DFT results

Crystal	Space group	Case	Functional	Remark	Result
InTl₄Br₅(110)	I4/m	t_film = 22.0 Å	HSE06 hybrid DFT	-	specific surface energy 0.08 J/m^2
CuYS₂	P2₁/c	Zr on the Y site, 1 in every 8 substituted	optPBE-vdW	-	total spin magnetic moment of the cell 0.943 μ_B; largest on-site spin moment 0.431 μ_B
Pd₉ZrLa₂	P4/mmm	neutral interstitial La, 24 atoms/cell	DFT (PBEsol)	-	near-Fermi-level density of states (DOS, window half-width ≈ 0.4 eV) 0.289 states/eV per atom
Ag₃Sr₅	Fmmm	neutral Sr vacancy (4-fold site), 32 atoms/cell	HSE06 hybrid DFT	-	near-Fermi-level density of states (DOS, window half-width ≈ 0.4 eV) 0.604 states/eV per atom
pentatitanium trisilicide (Ti₅Si₃)	P6₃/mcm	In on the Ti site (15-fold site), 1 in every 20 substituted	HSE06 hybrid DFT	-	near-Fermi-level density of states (DOS, window half-width ≈ 0.4 eV) 0.428 states/eV per atom
Y4PtSe2S	P2/m	neutral Pt vacancy, 32-atom cell, from the pure elements	r2SCAN meta-GGA	-	defect formation enthalpy ΔH_f 2.88 eV
CrFeCo2	I-4m2	-	DFT (PBEsol)	doubtful	polycrystalline longitudinal sound velocity 6.596 km/s; transverse sound velocity v_t of the polycrystalline aggregate 3.917 km/s; θ_D^el 590.2 K
Au₂NiLa(010)	Cmcm	t_film = 14.6 Å	HSE06 hybrid DFT	-	near-Fermi-level density of states (DOS, window half-width ≈ 0.2 eV) 0.437 states/eV per atom
dihafnium silicide (Hf₂Si)	I4/mcm	Pd on the Si site, 25% Pd-doped	optB88-vdW	-	near-Fermi-level density of states (DOS, window half-width ≈ 0.4 eV) 0.713 states/eV per atom
Sc₆As₂S(010)	C2/m	t_film = 5.6 Å	PET-OMAD-S (machine-learned potential)	-	specific surface energy 1.42 J/m^2
AlMoV₂	Ama2	-	HSE06 hybrid DFT	-	near-Fermi-level density of states (DOS, window half-width ≈ 0.4 eV) 0.737 states/eV per atom
Rh₆Co₂Ru	Immm	-	MACE-MPA-0 (machine-learned potential)	-	cell volume per atom 13.6 Å³/atom
Zr₂N₂Se	P6₃/mmc	-	HSE06 hybrid DFT	-	cell volume per atom 15.1 Å³/atom
Au₅Pd₂Mg	Pbam	neutral Au on the Pd site, 32-atom supercell, referenced to the pure elements	AM05	doubtful: it includes the strain energy of another functional's geometry	defect formation enthalpy ΔH_f 0.26 eV
Ag4Ta3NbO12	Im-3m	-	SevenNet-l3i5 (machine-learned potential)	-	θ_D^el 449.6 K
TiRb₂Br₄I₂	C2/m	-	MS0	doubtful	effective mass of electrons 2.30 mₑ
Sn₆Te₃SeS₄	P1	-	DFT (PBEsol)	-	average bond length from Se to its 5 closest atoms 2.962 angstrom
NiRhP(100)	P4/nmm	t_film = 3.5 Å	DFT-LDA	-	near-Fermi-level density of states (DOS, window half-width ≈ 0.2 eV) 0.441 states/eV per atom
Ga₂Co	Fddd	Fe on the Co site, 1 in every 12 substituted	r2SCAN meta-GGA	-	near-Fermi-level density of states (DOS, window half-width ≈ 0.4 eV) 0.496 states/eV per atom; spin polarisation in the vicinity of the Fermi level -12.99 %; total spin magnetic moment of the cell 4.341 μ_B; largest on-site spin moment 2.257 μ_B
LuFr₃F₆	I4/m	neutral Fr vacancy (8-fold site), 30 atoms/cell	r2SCAN+D3(BJ)	-	total spin magnetic moment of the cell 1 μ_B; largest on-site spin moment 0.153 μ_B
Sc₄Y₃LaO₁₂	Pm	Lu on the Sc site (site 2 of 2), 1 in every 8 substituted	DFT (PBEsol)	-	calculated maximum gap around the Fermi energy 4.124 eV; calculated energy gap between occupied and unoccupied states 4.124 eV
Ti4Zn2Al3Ga3	Cm	-	PET-OMAD-S (machine-learned potential)	-	bulk modulus 108 GPa
MnNi5	Cmmm	(010) surface, 15.7 Å film	HSEsol	doubtful: it includes the strain energy of another functional's geometry	specific surface energy 2.32 J/m^2
ordered Hf₀.₇₅Ti₀.₂₅Se₂	P3̄m1	-	r2SCAN+D3(BJ)	-	ΔE_mix vs. P3̄m1 HfSe₂ and P3̄m1 TiSe₂ 11.29 meV/atom
BiInSb2Se6	Cm	sheet, 2 layers	r2SCAN+D3(BJ)	doubtful	ionization potential 5.36 eV
SnPd₈As₂(100)	P1̄	t_film = 4.5 Å	HSE06 hybrid DFT	doubtful: it includes the strain energy of another functional's geometry	specific surface energy 1.13 J/m^2
ZrScBa₂O₆	Fm3̄m	neutral interstitial Ba, 30-atom supercell, referenced to the pure elements	r2SCAN+rVV10	-	defect formation enthalpy ΔH_f 2.07 eV
Pb2Sn2S3Se	R-3m	Ga substituting for Pb, 1 in 8	HSE06 hybrid DFT	-	calculated energy gap between occupied and unoccupied states 0.000 eV
Mo₂WSSe₅	Cm	two-dimensional structure, 1-layer-thick film	r2SCAN+D3(BJ)	doubtful	ionization potential 5.65 eV
Co₃Ru₃Ge₂Si₄	Amm2	neutral Ru vacancy (next to 2 Co, 4 Ge, 4 Ru and 4 Si), 36-atom supercell, referenced to the pure elements	optB88-vdW	doubtful: it includes the strain energy of another functional's geometry	defect formation enthalpy ΔH_f 0.31 eV
GaIn₄P₄As(100)	Imm2	t_film = 4.1 Å	DFT-LDA	doubtful: it includes the strain energy of another functional's geometry	specific surface energy 0.64 J/m^2
Pb3Sn2SeTe4	I4/mmm	-	r2SCAN+rVV10	-	formation enthalpy -0.43 eV per atom